Task: estimate the rev-vdW-DF2 result for AlAu5 (Pmmn, no. 59) (remark: doubtful: it includes the strain energy of another functional's geometry).
Answer: formation energy per atom -0.18 eV atom⁻¹

Q: What does PET-OMAD-S+D3(BJ) (machine-learned potential) give for Ca4SrBaP2Sb2 (I4mm, no. 107)?
A: The formation energy per atom is -1.00 eV atom⁻¹.

Task: estimate the WC result for MnCu2GeS4 (I-42m, no. 121) (remark: doubtful: it includes the strain energy of another functional's geometry).
Answer: formation energy per atom -0.40 eV atom⁻¹

Q: What does PBEsol give for AlGa2NiRh2Ti3 (Amm2, no. 38)?
A: The formation energy per atom is -0.73 eV atom⁻¹.

Task: estimate the LDA result for SbIr7 (Fm-3m, no. 225) (remark: doubtful: it includes the strain energy of another functional's geometry).
Answer: formation energy per atom 0.10 eV atom⁻¹

Task: estimate the r2SCAN+D3(BJ) result for C9H11NS3 (P1).
Answer: formation energy per atom -0.08 eV atom⁻¹

Task: estimate the LDA result for W2VO6 (P42/mnm) (remark: doubtful: it includes the strain energy of another functional's geometry).
Answer: formation energy per atom -2.45 eV atom⁻¹

Task: estimate the r2SCAN result for ZrHf2Se3Te3 (P3m1, no. 156) (remark: doubtful: it includes the strain energy of another functional's geometry).
Answer: formation energy per atom -1.28 eV atom⁻¹

Task: estimate the PBEsol result for Re3VS4Te4 (R3m).
Answer: formation energy per atom -0.52 eV atom⁻¹

Task: estimate the PET-OMat-S (machine-learned potential) result for LuHBrI (P-3m1, no. 164) (25% unlike-species pairs, P-3m1 ordering) (remark: doubtful: it includes the strain energy of another functional's geometry).
Answer: formation energy per atom -1.41 eV atom⁻¹

Q: What does r2SCAN give for SmOF (samarium oxyfluoride) (R-3m, no. 166) (remark: doubtful: it includes the strain energy of another functional's geometry)?
A: The formation energy per atom is -3.95 eV atom⁻¹.

Q: What does HSE06 give for Zr6TiLu (P-6m2, no. 187) (remark: doubtful: it includes the strain energy of another functional's geometry)?
A: The formation energy per atom is 0.04 eV atom⁻¹.

Task: estimate the rev-vdW-DF2 result for Pt2TiS2Se4 (P3m1, no. 156).
Answer: formation energy per atom -0.68 eV atom⁻¹

Q: What does MACE-MPA-0 (machine-learned potential) give for In2Mg2O5 (P6_3/mmc, no. 194)?
A: The formation energy per atom is -2.12 eV atom⁻¹.

Task: estimate the revTPSS result for Au2Pd9Mn (P4/mmm, no. 123).
Answer: formation energy per atom -0.13 eV atom⁻¹

Q: What does r2SCAN give for Sn2Co2Ba (I4/mmm, no. 139) (remark: doubtful: it includes the strain energy of another functional's geometry)?
A: The formation energy per atom is -0.09 eV atom⁻¹.

Q: What does PBEsol+D3(BJ) give for Bi4Sb3Se (Pm) (remark: doubtful: it includes the strain energy of another functional's geometry)?
A: The formation energy per atom is -0.04 eV atom⁻¹.

Q: What does PET-OMAD-S (machine-learned potential) give for ZrVCN (R3m, no. 160)?
A: The formation energy per atom is -1.10 eV atom⁻¹.

Task: estimate the r2SCAN+D3(BJ) result for In2TeSe (P6_3mc, no. 186).
Answer: formation energy per atom -0.54 eV atom⁻¹

Q: What does r2SCAN give for SnFe4Co8Si3 (Pm-3m, no. 221)?
A: The formation energy per atom is -0.32 eV atom⁻¹.

Q: What does r2SCAN give for Hf3TiO8 (I-42m)?
A: The formation energy per atom is -3.65 eV atom⁻¹.

Q: What does r2SCAN give for V2CdO4 (Cmcm, no. 63) (remark: not the ground state; doubtful: it relaxed to a cell whose proportions differ from the given one's by over 8%)?
A: The formation energy per atom is -2.19 eV atom⁻¹.

Q: What does r2SCAN+D3(BJ) give for Te2BiAsCl2 (Cm, no. 8)?
A: The formation energy per atom is -0.55 eV atom⁻¹.

Q: What does vdW-DF-C09 give for PtTaHf2S8 (P3m1, no. 156)?
A: The formation energy per atom is -1.45 eV atom⁻¹.

Q: What does PBEsol give for Ge4S3Te (Amm2, no. 38)?
A: The formation energy per atom is -0.19 eV atom⁻¹.

Task: estimate the PET-OMat-S (machine-learned potential) result for VNbTa2C3 (Cm, no. 8).
Answer: formation energy per atom -0.61 eV atom⁻¹

Q: What does r2SCAN give for Sc2AgCuS3Te (Cm, no. 8)?
A: The formation energy per atom is -1.18 eV atom⁻¹.

Q: What does SevenNet-0 (machine-learned potential) give for TiZrCa2O6 (P4/mmm, no. 123)?
A: The formation energy per atom is -3.08 eV atom⁻¹.

Task: estimate the PBEsol result for Pb3SnTe3S (Cm).
Answer: formation energy per atom -0.37 eV atom⁻¹

Task: estimate the HSE06 result for CaTeSe2 (P4mm).
Answer: formation energy per atom -0.85 eV atom⁻¹

Q: What does LAK give for AlGa3NAs3 (R3m, no. 160)?
A: The formation energy per atom is -0.30 eV atom⁻¹.

Task: estimate the SOGGA11 result for BiMoTi2Zr4 (Amm2, no. 38) (remark: doubtful: it includes the strain energy of another functional's geometry).
Answer: formation energy per atom -0.11 eV atom⁻¹